DFT results

formula & space group & system & functional & remark & formation energy E$_{f}$ [eV] \\
\hline
Cd$_{5}$S$_{2}$SeTe$_{2}$ & Cm & neutral Se antisite on the Te site (Se$_{Te}$) (site 1 of 2), pure-element reservoirs, 30-atom supercell & r²SCAN+D4 & doubtful: it includes the strain energy of another functional's geometry & -0.50 \\